Simulation summary

initially adsorbate-free Ru(10-10) slab with O added at an areal density of 13.1 nm⁻², recoil ejection of RuO from the surface, 10.74 eV outward recoil normal to the surface applied to all of RuO including shared ligands, one trajectory, 8 Ru-Ru, 2 Ru-O, 2 O-Ru bonds to the surface, Ru 1.59 Å below the highest atom, A = 0.92 nm², T = 0 K | r2SCAN molecular dynamics | force on the RuO group directed back towards the surface at 13.91 fs: 4.77 eV/Å | force on the RuO group directed back towards the surface at 27.79 fs: 1.93 eV/Å | force on the RuO group directed back towards the surface at 42.79 fs: 2.73 eV/Å | force on the RuO group directed back towards the surface at 59.58 fs: 4.08 eV/Å | force on the RuO group directed back towards the surface at 80.44 fs: 3.06 eV/Å | force on the RuO group directed back towards the surface at 107.44 fs: 2.10 eV/Å
gas-phase electron-impact dissociative ionization of SbCl3·THF to neutral SbCl2·THF + Cl⁺, with 2 electrons outgoing, thf: tetrahydrofuran | CCSD(T)//ωB97X-D3(BJ) (remark: not checked against measurements) | thermochemical threshold Eth(0 K): 16.34 eV
Ge dangling bond (backed by two Si and one Ge) with added OH near the interface of SiO2 on relaxed Si0.25Ge0.75(001), 0.9 Å from interface 1 on the Si0.25Ge0.75 side | r2SCAN meta-GGA (remark: one site in one model; one charge is only metastable; a lower structure may be missing; the passivant also bonds to other atoms; its rebonding leaves an atom further out short of a bond; the same calculation in HSE06 missed its lab check) | energy of the +1/0 transition level relative to the valence-band edge of Si0.25Ge0.75: -0.83 eV
Si(OEt)4 adsorbed on fluorinated bixbyite Y2O3(111), with 3.1 bridging F per nm², not dissociated, surface concentration 0.52E14 cm-2 | r2SCAN+rVV10 | total Bader charge summed over the adsorbate atoms, net of nuclear charge: -0.02 e | adsorption-induced vacuum level shift: -0.31 eV
interstitial H near the interface of amorphous SiO2 on β-Ga2O3(-201), 0.1 Å into the β-Ga2O3 from interface 2, bonded to 1 O at charge +1, bonded to 1 Ga at charge -1 | TASK (remark: one site in one model; one charge is only metastable; the H stays a proton, with its electrons on the stack's own atoms; the same calculation in HSE06 missed its lab check) | (+1/0) CTL referenced to the VBM of β-Ga2O3: 4.99 eV
HfZrO4 (Pc), F on O's site next to Ti on Hf's site, polar orthorhombic phase, Hf and Zr in alternate (001) planes, charge 0, spin 1/2, on the O site with 2 Hf and 1 Zr at a mean 2.11 Å, about C1 symmetry, nucleus: Ti with 6 O at 2.02 to 2.43 Å and 1 F at 2.15 Å, part of the defect and with the most spin | r2SCAN on HSE06 geometries (remark: transition-metal guests' couplings missed their lab check; the orbital term is left out, and may be large; in a test radical the isotropic part was over 25% off the all-electron value) | ⁴⁷Ti anisotropic hyperfine coupling b (A∥ = a + 2b): 16.4 MHz
gas-phase abstraction reaction of Nb(CH3O)5 with CH3 to give Nb(CH3O)4(HCHO) and CH4 | PBE0-D3(BJ)//ωB97X-D3(BJ) (remark: the same calculation in ωB97M-V missed its lab check on activation energies) | activation enthalpy at 298 K relative to the separated reactants on the doublet surface: 23.3 kJ mol⁻¹
hydroxylated monoclinic HfO2(-111) with 2.3×10¹⁴ cm⁻² terminal and 2.3×10¹⁴ cm⁻² bridging OH groups, reaction O-H* + Ga(NMe2)3 → O-Ga(NMe2)2* + HNMe2 (first ligand exchange), 1.31 nm² surface cell | RPBE//r2SCAN+rVV10 (remark: not checked against measurements; the reference surface relaxed to a lower form; the surface rearranged as it relaxed) | adsorption energy prior to reaction, negative for binding: -0.42 eV | energy of the separated products relative to the separated reactants: -0.90 eV | reaction energy from separated reactants to adsorbed products, before desorption: -0.88 eV | energy of desorption of the gaseous product: -0.03 eV
non-crystalline Al2O3 layer over a non-crystalline In3GaZn2O8 underlayer, Al atom (bonded to 3 O at 1.71 to 1.78 Å and 1 N at 1.89 Å; bonded to the added N; 0.5 Å into the amorphous Al2O3 from the interface) at an O vacancy with added N (charge +1; 0.1 Å into the amorphous In3GaZn2O8 from the interface) in a stack | HSE06 ΔSCF (remark: atoms' shifts narrowly missed their lab check; one small model of the interface; the frozen core made Al's shifts 12% off in test molecules) | Al 2p chemical shift relative to the same atom in the absence of the defect: 0.59 eV
amorphous indium zinc oxide with an atomic In:Zn ratio of 2:1, Zn atom (bonded to 5 O at 2.02 to 2.37 Å), quenched, defect-free, sample ID 7 | r2SCAN with semicore states (remark: such values missed their lab check; a learned potential made the glass) | C_Q(⁶⁷Zn): 15.2 MHz
amorphous In-Ga-Zn oxide (In:Ga:Zn = 1:1:4), H atom (neighbours Zn at 1.71 Å (which has 3 O), Zn at 1.75 Å (3 O), In at 2.30 Å (2 O); nearest O at 2.82 and 2.95 Å) at an O vacancy holding one H (charge 0; as H on metal; the missing O was bonded to 1 In and 2 Zn; nearest metals Zn at 1.8 Å, Zn at 1.9 Å, In at 2.5 Å, Zn at 2.8 Å and In at 3.0 Å) | r2SCAN meta-GGA (remark: not checked against measurements; a learned potential made the glass; this form is never the stable one in HSE06) | ¹H isotropic hyperfine parameter a: 96 MHz | ¹H hyperfine coupling tensor principal component (smallest in magnitude): 93.0 MHz | principal hyperfine parameter Aii of ¹H (second largest in magnitude): 93.0 MHz | ¹H hyperfine interaction along the principal axis of strongest coupling: 103 MHz
H3O⁺-promoted hydrolysis of the Si–N bond of the Si3N4 model cluster Si(OH)3-NHSi(NH2)3 in water, extra explicit waters: 3, etchant: 1 M, mechanism: associative | B3LYP-D4/C-PCM (remark: this method missed its lab check; ωB97M-V's Si-N barriers are far below those from measured etch rates) | ΔG at 25 °C from the lower to the upper of the two points defining the ωB97M-V barrier: 67.6 kJ mol⁻¹
GaAs (gallium arsenide), substitutional rhodium on the gallium site (RhGa), lowest formation energy configuration for each q | DD-r2SCAN (remark: the spin is unsure) | Ω_rel at q = 0: -2.3 Å³ | (dE_f/dε_∥)_min over orientations, (001) biaxial strain, tension positive, q = 0: -55 meV/% | (dE_f/dε_∥)_max over orientations, (001) biaxial strain, tension positive, q = 0: 46 meV/% | lowest slope of formation energy vs. tensile strain among defect orientations, uniaxial stress along [110], charge 0: -27 meV/% | dE_f/dε for uniaxial stress ∥ [110] (ε > 0 in tension, q = 0, max. over orientations): 23 meV/%
wurtzite AlN (P63mc), O on N's site next to Ti on Al's site, charge -1, spin 3/2, about C1 symmetry, nucleus: Al with 4 N at 1.87 to 1.90 Å, 5.3 Å from the atom with the most spin | r2SCAN on HSE06 geometries | ²⁷Al quadrupolar coupling constant: 2.50 MHz | net spin within the atom's Voronoi cell: 0.010 electrons
Li_i point defect near the interface of a-HfO2 on a-InGaZn4O7, 1.6 Å into the amorphous InGaZn4O7 from interface 2, bonded to 4 O + 1 Zn at charge +1 | HISS (remark: one site in one model; shallow levels aren't counted; includes a wider rearrangement of the stack) | equilibrium charge state over the entire bandgap of amorphous InGaZn4O7: 1 e
F–Si(100)(2×1) with one Si–F bond per dimer atom, N atom (in C6H16NSi; bonded to 2 C and Si) of reacted SiH3(NiPr2) (split into C6H16FNSi (with F from the slab, with no bond to the surface) and H (on Si)), 0.85 nm⁻² coverage | r2SCAN on r2SCAN+rVV10 geometries (remark: other products may be lower) | ground-state q_Bader(N): -1.56 e | Bader atomic charge q(N) in the core-hole final state, hole charge counted: -1.33 e | adsorbate Bader electron gain in the core-hole state (overstates charge transfer): 0.09
amorphous InGaZnO_x (In/Ga/Zn molar ratio 1/2/1), Zn atom (with a share of the trapped electrons; neighbours O at 1.94, 2.01 and 2.02 Å; nearest metal Ga at 2.44 Å; 1.58 Å from the defect) at an O vacancy holding one H (charge -1; as H on metal; the missing O was bonded to 2 In and 1 Ga; nearest metals Zn at 1.6 Å, Ga at 1.7 Å, In at 2.3 Å, In at 2.5 Å and In at 3.7 Å) | r2SCAN meta-GGA (remark: a learned potential made the glass; metals trap two of the electrons, and in HSE06 such forms are almost never as stable as charge +1) | s-electron gain inside the atomic sphere vs. the same atom with no defect: 0.07
one Si atom on free-standing monolayer 1H-MoS2 with two S vacancies, one in each face and as close as they can be | transition-state theory on HSE06-D3(BJ) on r2SCAN+rVV10 geometries (remark: not checked against measurements; bonds of the sheet break open; only between two bound sites, not for getting free; assumes that the spin changes freely; rough, by a factor of ten or more; no tunnelling) | lg(k_cross/s⁻¹) for the barrier through the sheet (from the landing site, 25 °C): -27.5 | lg(k_cross/s⁻¹) for the barrier through the sheet (from the landing site, 400 °C): -5.0
solid Mn(C4H11NO)(acac)2 (C4H11NO has SMILES CN(C)CCO), molecular crystal, SG P-1, 2 f.u./primitive cell | r2SCAN-D4//rev-vdW-DF2 (remark: the same calculation in rev-vdW-DF2 missed its lab check on differences between like compounds; melting and decomposition are ignored; this method overstates metal-organics' vapor pressures, on average over tenfold) | log₁₀(P_sat/Pa) at 25 °C: -6.3 | log₁₀(P_sat/Pa) at 125 °C: 0.1 | log₁₀(P_sat/Pa) at 175 °C: 2.2 | log₁₀(P_sat/Pa) at 225 °C: 3.9 | temperature at which the vapour pressure of the solid reaches 1 Torr: 445 K
encounter complex in the gas-phase protolytic reaction of SiF2(OH)2 with H2O yielding SiF(OH)3 and HF, multiplicity: singlet | ωB97X-D3(BJ) | entropy with respect to the infinitely separated reactants (298 K, 1 bar): -133.7 J/(mol K) | Hirshfeld charge of the first reactant fragment: -0.07 e
the aqueous cleavage of the W-O bond of WO2(OH)-OWO2OH (a cluster model of WO3) by F⁻, 3 further explicit waters, etchant at 1 mol/L, a path on which the metal first binds the new group | PBE0-D3(BJ)/SMD//B3LYP-D4 (remark: this method missed its lab check; rough, as its top isn't a saddle; the metal has fewer neighbors than in many solids, so may react far more easily than its film; the metal may hold too few waters; ωB97M-V's barriers on metals are below measured ones; forms with a further bridge, which can be much lower, were left out) | activation free energy at 25 °C (largest rise from the reactants or any earlier minimum): 45.4 kJ mol⁻¹ | log10 of the Eyring rate constant per bond (s⁻¹) at 25 °C and 1 M etchant: 4.8
amorphous InGaZnO_x (In/Ga/Zn molar ratio 2/3/1), metal with a share of the trapped electrons at an O vacancy (charge 0) | r2SCAN ΔSCF (remark: not checked against measurements; a learned potential made the glass; some sites may ionize in a larger cell; some sites include a lasting rearrangement of the glass) | average In 3d chemical shift at 26 indium sites from the mean indium binding energy in the defect-free film: -0.39 eV | min. ΔBE(In 3d) (26 In sites, vs. mean In BE of the defect-free film): -1.17 eV | In 3d BE shift vs. the defect-free film's In mean (highest of 26 sites occupied by In): 0.07 eV | In 3d ΔBE spread (1σ over the 26 selected sites that are In): 0.29 eV | site-averaged In 3d CLS in 3-fold oxygen coordination (8 sites, site BE minus mean In BE in the defect-free film): -0.43 eV | site-averaged In 3d CLS in 4-fold oxygen coordination (13 sites, site BE minus mean In BE in the defect-free film): -0.35 eV
the gas-phase abstraction WOCl4 + GeH3 → WOCl3 + GeH3Cl | ωB97M-V//ωB97X-D3(BJ) (remark: this method missed its lab check on transition metals' reaction enthalpies; strong spin-orbit coupling is left out) | enthalpy change of the reaction at 298 K: -137.9 kJ mol⁻¹ | Gibbs free energy of reaction at 100 °C and 1 bar: -149.2 kJ mol⁻¹ | Gibbs free energy of reaction at 200 °C and 1 bar: -151.8 kJ mol⁻¹ | Gibbs free energy of reaction at 300 °C and 1 bar: -154.2 kJ mol⁻¹ | Gibbs free energy of reaction at 400 °C and 1 bar: -156.6 kJ mol⁻¹
ZrC (Fm-3m), F trapped at a vacancy of C | PBEsol on rescaled r2SCAN geometries (remark: not checked against measurements) | log₁₀ cv for 50% F trapping at 100 °C (cv in vacancies per host atom): -51.8 | log₁₀ cv for 50% F trapping at 400 °C (cv in vacancies per host atom): -28.3 | log₁₀ cv for 50% F trapping at 800 °C (cv in vacancies per host atom): -17.4